La2Pd3CuSn4 (space group P-4m2) by DFT-r2SCAN → interband ε2 (0.5 eV) 47, interband ε2 (0.75 eV) 32, interband ε2 (1 eV) 20, interband ε2 (1.25 eV) 16, interband ε2 (1.5 eV) 14, interband ε2 (2 eV) 14